Calculated properties

We ran PW6B95-D3(BJ)//ωB97X-D3(BJ) on the reactant complex of the gas-phase reaction CH3C(O)OH + Si(OCH3)(OSiH3)3 → CH3OH + Si(OSiH3)3(OC(O)(CH3)) (singlet; second reactant: a molecular model of a methoxy group; surface modeled: silica) (remark: not checked against measurements) and found that its enthalpy at 298 K with respect to the infinitely separated reactants is -44.6 kJ mol⁻¹.